HfTaGe (I4/mmm, #139) | DFT (r2SCAN) | lattice constant a 3.856 Å | lattice constant c 14.69 Å | density 13.14 g/cm³ | mean distance to the nearest neighbour 2.749 Å